{"compound": "RuAl", "space_group": "Pm-3m", "system": "in shear on (110) along [001], other stresses relaxed", "method": "r²SCAN", "remark": "run without spin, though a magnetic state lies lower at the highest stress", "Ru-Al bond length (most elongated bond of this type) under a shear strain of 17.5% [Å]": 2.863}